| Crystal | Space group | Case | Theory | Remark | Result | measured |
|---|---|---|---|---|---|---|
| intermetallic YSc$_2$Al | P4/mmm | neutral Al$_{\mathrm{Sc}}$ defect, 32-atom host supercell, chemical potentials taken from the elemental phases | DFT-PBEsol | - | defect formation energy -0.4 eV | - |
| In$_2$GaP$_2$Sb (100) | I$\bar{4}$m2 | t$_{film}$ = 4.2 Å | HISS | - | electron affinity 3.7 eV | - |
| bismuth gallium oxide BiGaO$_3$ | Pmc2$_1$ | Ge$_{\mathrm{Bi}}$ defect, 1 out of 6 | DFT-r2SCAN | doubtful: the result may have an error that comes from the set-up or the analysis | mean distance between the dopant and its 6 nearest neighbours 2.209 Å | - |
| ordered W$_{0.25}$Mo$_{0.75}$C | Pmn2$_1$ | neutral Vac$_{\mathrm{C}}$ defect (next to 4 Mo and 2 W), 32-atom supercell | DFT-r2SCAN | - | electronic DOS in a window of about ±0.4 eV centered on the Fermi energy 0.257 states/eV per atom | - |
| intermetallic Ru$_2$Co$_8$In$_5$Ga | I4/mmm | - | DFT-r2SCAN | doubtful: it includes the strain energy of another functional's geometry | mixing enthalpy with respect to P4/mmm RuCo$_4$Ga$_3$ and P4/mmm RuCo$_4$In$_3$ 11.65 meV per atom | - |
| In$_3$Al$_2$P$_3$Sb$_2$ | Cm | N$_{\mathrm{P}}$ defect (site 3 of 3), 1 out of 9 | DFT-r2SCAN | - | a-axis lattice constant 13.80 Å; unit-cell parameter b 4.191 Å; c-axis lattice parameter 10.20 Å; mean distance between the dopant and its 4 nearest neighbours 2.128 Å; volume change per atom -3.661 % | - |
| intermetallic Ti$_3$Fe$_2$Pd | - | slab cut parallel to the (110) plane, thickness: approx. 8 Å, indexing: ordered cell, substitution: Co for outermost Fe | DFT-HSE06 | - | workfunction 4.3 eV | - |
| ZnIn8 | I4/mmm | (110) surface, 14.0 Å film | PET-OMAD-S (machine-learned potential) | - | surface energy per unit area 0.4 J m⁻² | - |
| intermetallic Mg$_2$AuAg | P4/mmm | neutral Vac$_{\mathrm{Au}}$ defect, 32-atom host supercell, chemical potentials taken from the elemental phases | r2SCAN+D4 | doubtful: it includes the strain energy of another functional's geometry | defect formation energy 1.5 eV | - |
| calcium manganese iridium oxide CaMnIrO$_4$ | P2/m | - | DFT-PBEsol | - | electronic DOS in a window of about ±0.4 eV centered on the Fermi energy 0.253 states/eV per atom; spin polarization near the Fermi level 79.04 %; largest normal-mode wavenumber at the simulation cell's Brillouin-zone center 550.4 cm⁻¹; largest atomic spin magnetic moment 3.318 μ_B | - |
| BaO$_8$Cl$_2$ | Fddd | P$_{\mathrm{O}}$ defect (2-fold site), 1 out of 32 | DFT-r2SCAN | - | a-axis lattice constant 7.464 Å; unit-cell parameter b 11.91 Å; c-axis lattice parameter 14.27 Å; mean shortest interatomic distance from the doping site 2.025 Å; volume change per atom 3.359 % | - |
| gallium phosphide GaP | P4$_2$/mnm | (001) surface plane, t$_{film}$ = 5.8 Å | PBEsol+D3 | - | VBM depth below vacuum 5.3 eV | GaP (F-43m): ionisation energy 6.05 eV |
| tantalum rhodium phosphide TaRhP | Pnma | (001) surface plane, t$_{film}$ = 7.1 Å | DFT-r2SCAN | - | surface energy per unit area 2.2 J m⁻² | - |
| intermetallic IrRh$_3$Cu$_3$ | P6$_3$/m | neutral Vac$_{\mathrm{Ir}}$ defect, 28-atom supercell | r2SCAN+D3(BJ)-ATM | - | electronic DOS in a window of about ±0.4 eV centered on the Fermi energy 1.013 states/eV per atom | - |
| Hf2VS4Te2 | - | sheet | DFT-HSE06 | - | largest atomic spin magnetic moment 1.754 μ_B | - |
| intermetallic TiMo$_8$ | I4/mmm | - | PET-OMat-S (machine-learned potential) | without LO-TO splitting | highest Γ-point phonon frequency 269 cm⁻¹ | - |